Simulation summary

r2SCAN+rVV10 predicts that a loss peak (mostly the antisymmetric C-H stretch of CH3 bonded to N; the lower in wavenumber of 2 such) in the infrared difference spectrum (after less before, reacting groups only, field normal to the surface, 20 cm-1 line width) of the step O-Hf(C5H5)(NMe2)(OH)* + H2O → O-Hf(C5H5)(OH)2* + HNMe2 (earlier: HfCp(NMe2)3 binds at O-H and loses NMe2 as HNMe2, then H2O replaces the grafted group's NMe2 with OH, releasing HNMe2) on α-cristobalite SiO$_2$(101) slab bearing 4.9 single silanols (≡Si-OH) per square nanometer of surface (1.6 nm² per periodic cell) (remark: not checked against measurements; the product may have lower forms) has an IR band strength lost per cell, taken as that of one line with the same peak amplitude of 30 km/mol.